β-Ga2O3 (space group C2/m), interstitial H next to interstitial O, net spin 1 μB at charge 0 and 0 μB at charge -1, in a metastable form at charge 0 | r²SCAN (remark: one charge is never the lowest (negative U)) | ΔQ (0/-1): 4.46 amu^½ Å | peak atomic displacement for the 0/-1 charge-state pair: 0.50 Å
4H-SiC (space group P63mc), chlorine interstitial defect (Cl_i), 4H polytype, charge +1 | r²SCAN | shortest Cl–C interatomic distance: 1.67 Å | spring constant for stretching between chlorine and the closest carbon atom: 23.7 eV/Å² | shortest Cl–Si interatomic distance: 2.02 Å | spring constant for stretching between chlorine and the closest silicon atom: 16.0 eV/Å² | distance between Cl and its 2nd closest neighboring C atom: 2.24 Å | k_stretch(Cl–C) for the 2nd closest C atom to Cl: 7.2 eV/Å²
gaseous NbF5, name: niobium pentafluoride | binary-encounter-Bethe (BEB) theory on G0W0 levels//ωB97X-D3(BJ) (remark: not checked against measurements) | total EI cross section (500 eV): 5.91 Å² | total EI cross section (1000 eV): 3.78 Å²
P in the core of the Σ13 (510)[001] STGB in FCC Cu, substituting for Cu, 1.02 solute atoms per nm² | PBEsol + Landauer transport (remark: the same calculation in r2SCAN missed its lab check on pure metals' clean boundaries; may not be converged) | excess specific resistance relative to the clean boundary: 0.087 fΩ m² | specific resistance: 0.199 fΩ m² | mean electron reflection probability: 18.4 % | areal Landauer conductance: 0.9245 ×10¹⁵ S/m²
Ga_Si near the Si3N4/GaN heterointerface on the polar faces, 5.6 Å into the amorphous Si3N4 from interface 1, the Ga face, (0001), of GaN against Si3N4, at a site bonded to 4 N | HSE (remark: one site in one model; shallow levels aren't counted; includes a wider rearrangement of the stack; its depth differs with its charge) | lowest-energy charge state with the Fermi level at the GaN valence band edge: 1 e | equilibrium charge state with E_F at the conduction band edge of GaN: -1 e
the aqueous cleavage of the Si-O bond of Si(CH2Cl)(CH3)2-OSiH3 (a cluster model of a silylated oxide or low-k film) by water, 3 further explicit waters, in pure water, associative path | ωB97M-V/C-PCM//B3LYP-D4 (remark: this method missed its lab check; in ωB97M-V/SMD it lies below a neighboring minimum, so is no barrier from that side) | TS2 free energy referenced to the free reactants (H-transfer step, T = 25 °C): 129.5 kJ mol⁻¹
EtSH adsorbed on bare Si(111), with adatoms and rest atoms (2×2), coverage 0.65 per nm², intact | r2SCAN+rVV10 (remark: at best metastable, as a reacted form is lower in r2SCAN+rVV10) | net atoms-in-molecules (Bader) charge on the adsorbate: 0.12 e | adsorbate-induced shift of the vacuum level: -0.94 eV
α-Al2O3 (space group R-3c), interstitial Rh, charge 0, spin 1/2, about C1 symmetry, nucleus: Al with 5 O at 1.78 to 2.20 Å and 1 Rh at 2.16 Å, 2.16 Å from the atom with the most spin | DD-PBE0 on HSE06 geometries (remark: the isotropic part lacks core polarization) | a_iso(²⁷Al): -75.0 MHz | b(²⁷Al) = (A_∥ − A_iso)/2: -1.43 MHz
hydroxylated (101) face of α-cristobalite (SiO2) bearing 4.9 Q³ silanols per nm², etch step (*O)SnF3 + HF(g) → *OH + SnF4(g) (HF breaking the last Sn-O back bond; once the site has reacted with 2 HF; Sn in place of the reacting Si atom; the site also has a dative bond to *OH), 1.63 nm² cell | HSE06-D3(BJ)//r2SCAN+rVV10 | computed HOMO–LUMO gap of the thin slab before the step, including surface states: 6.84 eV | highest occupied level of the slab relative to the vacuum level before reaction: -9.62 eV | energy of the lowest unoccupied state of the initial slab, referenced to vacuum: -2.78 eV | computed post-step slab gap (thin slab, incl. surface states, free of gaseous products): 7.51 eV | E_HOMO − E_vac of the slab (after the step, any gaseous product desorbed): -8.90 eV | lowest unoccupied eigenvalue of the reacted slab, referenced to the vacuum level, with no gas-phase products present: -1.40 eV
Ru_6 cluster on β-Si3N4(10-10) with 4.5 NH2 and 4.5 NH groups per nm², unreacted with the surface | rev-vdW-DF2 (remark: the same calculation in r2SCAN+rVV10 missed its lab check; the flat form isn't level) | energy of the heaped or upright form relative to the flat-lying form: -3.12 eV
isolated ZnO(0001) slab of 6 cation planes built from the P6_3mc wurtzite phase, 2×2 cell, with 3 × (NH2⁻ added on the positive face and H⁺ added on the negative face) per 36 Å² cell | r2SCAN+rVV10 (remark: not checked against measurements; the relaxation didn't fully converge; unsure, as the film's gap is nearly or fully closed in r2SCAN+rVV10; sensitive to the arrangement of H) | vacuum level difference between the polar faces (positive minus negative): 2.47 eV
gas-phase protolysis Co(acac)2 + H2O2 → Co(acac)(OOH) + Hacac, Hacac: acetylacetone (enol), acac: acetylacetonate | collision-limit rate theory on PW6B95-D3(BJ)//ωB97X-D3(BJ) (remark: the same calculation in ωB97M-V missed its lab check on rates; no saddle was found, and the real rate may be far lower) | upper bound on log10(k_∞/cm³ molecule⁻¹ s⁻¹) at 100 °C: -21.5 | upper bound on log10(k_∞/cm³ molecule⁻¹ s⁻¹) at 200 °C: -18.5 | upper bound on log10(k_∞/cm³ molecule⁻¹ s⁻¹) at 300 °C: -16.5 | upper bound on log10(k_∞/cm³ molecule⁻¹ s⁻¹) at 400 °C: -15.1
reaction of TaCl3I2 with HI to form TaCl2I3 and HCl in the gas phase | transition-state theory with Eckart tunneling on r2SCAN-D4//ωB97X-D3(BJ) (remark: the same calculation in ωB97M-V missed its lab check on rates) | log10 rate constant (cm3 molecule-1 s-1, 100 °C, high-P limit): -17.0 | log10 rate constant (cm3 molecule-1 s-1, 200 °C, high-P limit): -16.3 | log10 rate constant (cm3 molecule-1 s-1, 300 °C, high-P limit): -15.9 | log10 rate constant (cm3 molecule-1 s-1, 400 °C, high-P limit): -15.5
PtAl2 (space group Fm-3m) | PBEsol + non-self-consistent spin-orbit coupling on rescaled r2SCAN geometries | Fermi-level density of states D(E_F) of the bulk crystal: 0.395 states/(eV atom)
zero-bias junction of w-AlN(0001) with Ti-terminated TiN(111) on both sides, 8 cation planes thick, rock-salt TiN strained to fit the film, abrupt single-domain model, with 1/3 N added for each outermost cation at its top interface, polarized away from the top interface, at the interface that the polarization points toward | r2SCAN+rVV10 (remark: not checked against measurements; the film reconstructed here) | distance along the interface normal from the film's last cations to the 1st electrode layer: 2.27 Å | vertical buckling in the electrode's terminating layer at the interface: 0.00 Å | electrode Bader charge (half nearest the interface): 4.46 e/nm² | average atoms-in-molecules (AIM) charge q(N) of the film's outermost nitrogen: -2.41 e | height of the film's outermost N atom relative to its last cation plane: -0.62 Å
lone Sn ad-atom directly on ZrN(100), with no layer in between, unreacted with the surface | r2SCAN+rVV10 (remark: this method missed its lab check) | E_b = E_slab + E_atom − E_slab+atom: 3.89 eV
wurtzite AlN (space group P63mc), Zr on Al's site next to Zr on Al's site, charge -1, spin 1/2, about Cs symmetry, nucleus: Zr with 5 N at 2.11 to 2.62 Å, part of the defect and with the most spin | HSE (remark: hardly checked against measurements for such a metal; much of the isotropic part may be the PAW potential's error; the isotropic part is numerically unsure by about 3 MHz; the orbital term is left out, and may be large; the isotropic part lacks core polarization) | a_iso(⁹¹Zr): 15.8 MHz
monoclinic ZrO2 (space group P21/c), N on O's site next to Nb on Zr's site, charge 0, on the O site with 4 Zr at 2.15 to 2.27 Å, atom: O with 1 Nb at 1.97 Å and 2 Zr at 2.14 to 2.21 Å, 2.0 Å from the defect | r²SCAN | net Bader charge on O in the ground state: -1.25 e | shift in the QTAIM atomic charge of O from its value in the defect-free crystal: 0.05 e
a-In–Ga–Zn–O with cation ratio In:Ga:Zn = 1:4:1, Ga atom (bonded to 4 O; to 5 O without the defect; 2.39 Å from the defect) at an O vacancy holding one H (charge +1; as H on metal; the missing O was bonded to 3 Ga and 1 Zn; nearest metals Ga at 1.8 Å, Ga at 2.0 Å, Ga at 2.4 Å, Zn at 2.6 Å and Ga at 3.6 Å) | r²SCAN (remark: not checked against measurements; a learned potential made the glass; without the cell's charged background, about 0.2 eV higher per unit of positive charge; with the core hole its sign may differ) | initial-state ΔBE(Ga 1s) vs. the Ga mean in the defect-free film: 0.30 eV | initial-state contribution to the Ga 1s binding energy shift, referenced to the same atom with no defect present: 0.34 eV
baddeleyite-type HfO2, niobium-nitrogen pair (Nb_Hf–N_i), charge 0, on the O site with 3 Hf at 2.04 to 2.14 Å | r²SCAN | QTAIM charge of a single O atom 1.0 Å away from the defect centre: -0.80 e | Bader charge of one O atom 2.2 Å from the defect center (lower value of the 2 types at that distance): -1.33 e | q_Bader(O) for one atom 2.2 Å from the defect center (higher of 2 distinct values at this distance): -1.23 e | QTAIM charge of a single Hf atom 2.5 Å away from the defect centre: 2.62 e | QTAIM charge of a single O atom 2.6 Å away from the defect centre: -1.26 e | QTAIM charge of a single O atom 2.7 Å away from the defect centre: -1.32 e
Cu-for-Ni substitution at the Σ5 (210)[001] symmetric tilt grain boundary in NiAl of CsCl type, substituting on the most open Ni site, one solute atom per 0.73 nm² | r²SCAN (remark: not checked against measurements) | energy of the segregated solute minus that of the solute on a substitutional site in bulk NiAl: 0.02 eV
clean Rh(111), ordered monolayer of the carboxylic acid C13H10O2 (R-COOH → RCOO* + ½ H2, R = biphenyl-4-yl), 4.6 molecules per nm², 2 per cell | optB88-vdW on rev-vdW-DF2 geometries (remark: this kind of calculation missed its lab check; such changes were mostly too negative; noisy by about 0.05 eV) | work function change upon coating: -1.90 eV
CH2OH adsorbed on Ru(0001) precovered with trimethylenemethane at 2.9 per nm², 1.02 nm² cell, tmm: trimethylenemethane | rev-vdW-DF2 | d_min(C–Ru), adsorbate C to surface Ru: 2.14 Å | d_min(O–Ru), adsorbate O to surface Ru: 2.31 Å | length of the longest C-H bond within the adsorbed species: 1.14 Å | internal C-O bond length of the adsorbate: 1.47 Å | internal O-H bond length of the adsorbate: 0.98 Å
bare anatase TiO2(101), surface Ti atom (bonded to 5 O, and to Cl of the adsorbate; 0.8 Å below the adsorbate-free surface's top heavy atom) beside intact adsorbed Si2Cl6, coverage 0.86 per nm² | HSE06 ΔSCF on r2SCAN+rVV10 geometries (remark: its lab check passed, but had no case like this; its calibration, in a metal, may not carry over; at best metastable, as a reacted form is lower; less sure for a transition metal in a compound) | binding energy E_b of the titanium 2p3/2 level with respect to the vacuum level of the surface without adsorbates (calibrated to one measured line): 463.52 eV
bare C54-TiSi2(001), Cl atom (bonded to Ti of the surface; one of 3 alike) of reacted InCl3 (split into In (on Si) and 3 × Cl (on Ti)), coverage 0.64 per nm² | r2SCAN+rVV10 (remark: the thin slab distorts; the surface is metastable, as it has a lower form; other products may be lower) | d(Cl–Ti_surf): 2.33 Å | vertical offset Δz from the highest non-H atom of the pre-adsorption surface: 2.4 Å
single Pb atom on S-deficient freestanding monolayer 1T-HfS2, one S atom removed from the top surface | HSE06+rVV10 on r2SCAN+rVV10 geometries (remark: not checked against measurements) | crossing barrier from the upper face to the lower face, with the landed adatom as initial state: 4.54 eV | crossing barrier from the lower face to the upper face, with the landed adatom as initial state: 2.99 eV
amorphous In-Zn-O with In:Zn = 2:1, In atom (bonded to 5 O and 1 H; to 6 O without the defect; 1.96 Å from the defect) at interstitial H (charge -1; as H on metal; nearest metals In at 1.8 Å, In at 2.0 Å, Zn at 2.9 Å, Zn at 3.1 Å and In at 3.4 Å) | r²SCAN (remark: not checked against measurements; a learned potential made the glass; usually not the lowest form at this charge; without the cell's charged background, about 0.2 eV higher per unit of positive charge; with the core hole its sign may differ) | initial-state ΔBE(In 1s) vs. the In mean in the defect-free film: 0.16 eV | initial-state contribution to the In 1s binding energy shift, referenced to the same atom with no defect present: -0.01 eV
O vacancy near the interface of a Hf0.5Zr0.5O2 and SiO2 bilayer on Si(001), Hf0.5Zr0.5O2 outermost, 0.1 Å into the amorphous SiO2 from interface 2, the first interface of SiO2 with Hf0.5Zr0.5O2, at a site bonded to 1 Hf + 1 Si + 1 Zr, Fermi level at the VBM of Si, against O2 molecules | HISS (remark: one site in one model; not converged with the cell's size; not checked against measurements) | formation energy of the +2 charge state: 4.29 eV
amorphous In-Zn-O with In:Zn = 1:5, 12 In atoms, defect-free, quenched sample 6 | r²SCAN (remark: not checked against measurements; a learned potential made the glass) | average initial-state In 1s binding energy shift of the 5 atoms coordinated by 5 O, relative to the average over all In atoms: 0.10 eV | average initial-state In 1s binding energy shift of the 6 atoms coordinated by 6 O, relative to the average over all In atoms: -0.14 eV
solid Nd(C12H22NO2)3 (C12H22NO2 has SMILES CCC(C=C([O-])C(C)(C)C)=NCCOC), molecular crystal, space group P-1, 2 formula units per primitive cell | r2SCAN+rVV10//rev-vdW-DF2 (remark: the same calculation in rev-vdW-DF2 missed its lab check on differences between like compounds) | molar enthalpy of sublimation at T = 298 K: 192.2 kJ mol⁻¹
initially bare W(110), after adding 7.1 Cl per nm², one impact of a neutral 25 eV Ar atom, incident along the normal, on a line that passes 1.48 Å from Cl 1.9 Å above the top and 0.57 Å from W at the top, slab at 0 K, at the moment of the greatest force on the projectile | PBEsol on r2SCAN geometries (remark: not checked against measurements; one trajectory, not a mean) | relative potential energy (reference: substrate at rest, projectile far from the surface): 11.07 eV
Co substituting for Si at the (112)[1-10] symmetric tilt grain boundary in C11b WSi2, one solute atom per 0.82 nm² | RPBE (remark: not checked against measurements) | Rice-Wang change in work of separation per solute atom, solute at its most stable site on either fracture surface (negative if embrittling): 0.64 eV